DFT results

- (010) orthorhombic Ba5Mg2 surface (Ibam, orthorhombic), Ba-terminated, with Ba and Mg beneath: DFT (r2SCAN) work function Φ 2.46 eV
- (110) cubic BaAuGa surface (P2_13, cubic), Ba-terminated, with BaAuGa beneath: DFT (r2SCAN) work function Φ 2.33 eV
- (101) orthorhombic Hf3TiSb2 surface (Immm, orthorhombic), Hf-terminated, with Ti beneath: DFT (r2SCAN) work function Φ 3.13 eV
- (100) A15 V3Sb surface (Pm-3n, cubic), V-terminated, with V2Sb beneath: DFT (r2SCAN) work function Φ 3.65 eV
- (001) orthorhombic Sc3IrAg2 surface (Cmmm, orthorhombic), terminated by 3 Ag, with 3 Sc beneath: DFT (r2SCAN) work function Φ 4.05 eV
- (110) cubic GdCu4In surface (F-43m, cubic), terminated by half a layer of Cu, with GdCu2In beneath: DFT (r2SCAN) work function Φ 4.10 eV
- (101) orthorhombic ScPdGa surface (Pnma, orthorhombic), Ga-terminated, with Pd beneath: DFT (r2SCAN) work function Φ 3.96 eV
- Sc5S7 (C2/m), (001) surface, ending in S over Sc: DFT (r2SCAN) work function Φ 3.74 eV
- (0001) hexagonal YNiCu4 surface (P-6m2, hexagonal), terminated by 3 Cu, with YNiCu beneath: DFT (r2SCAN) work function Φ 4.47 eV
- A15 Nb3Ge (Pm-3n), (211) surface, ending in Nb over NbGe: DFT (r2SCAN) work function Φ 3.79 eV
- Y2Ni2Ga (Immm), (101) surface, ending in Ga over Y: DFT (r2SCAN) work function Φ 3.65 eV
- (100) cubic Nb6MnRh surface (Pm-3, cubic), terminated by half a layer of Nb, with Nb2Mn beneath: DFT (r2SCAN) work function Φ 3.98 eV
- Heusler Pd2MnGe (Fm-3m), (111) surface, ending in Pd over Ge: DFT (r2SCAN) work function Φ 4.35 eV
- (111) cubic VCrMnAl surface (F-43m, cubic), terminated by half a layer of Cr, with Al beneath: DFT (r2SCAN) work function Φ 4.06 eV
- Sr5Rh14B10 (Fmmm), (010) surface, ending in 5 B over 10 Rh: DFT (r2SCAN) work function Φ 5.31 eV
- (011) orthorhombic Ru6AlSi5 surface (Immm, orthorhombic), terminated by half a layer of Ru, with Si, Ru, Si and Ru beneath: DFT (r2SCAN) work function Φ 4.33 eV
- (100) tetragonal CuMnFeS4 surface (P4_122, tetragonal), terminated by 2 S, with 2 Mn beneath: DFT (r2SCAN) work function Φ 5.07 eV
- NbP2 (C2/m), (001) surface, ending in P over P: DFT (r2SCAN) work function Φ 5.02 eV
- (110) orthorhombic Fe5Ga surface (Cmmm, orthorhombic), Ga-terminated, with Fe beneath: DFT (r2SCAN) work function Φ 4.52 eV
- (10-11) rhombohedral Mg2PtZn3 surface (R-3m, rhombohedral), Mg-terminated, with Zn beneath: DFT (r2SCAN) work function Φ 4.08 eV
- TaNb4C5 (Immm), (011) surface, ending in half a plane of C over Nb, C, Nb, C and Ta: DFT (r2SCAN) work function Φ 4.12 eV
- (100) tetragonal Ba3LaB24 surface (P4/mmm, tetragonal), terminated by 4 B, with 16 B beneath: DFT (r2SCAN) work function Φ 3.63 eV
- CdSn2As2 (R-3m), (0001) surface, ending in Sn over As: r2SCAN+rVV10 work function Φ 4.48 eV
- (103) orthorhombic CuSnIrS4 surface (Imma, orthorhombic), Cu-terminated, with 2 S beneath: DFT (r2SCAN) work function Φ 5.39 eV